Formula	Symmetry	Method	Technetium site moment [Bohr magnetons]
CaCs3O8Tc2	P-3m1	r2SCAN	0.63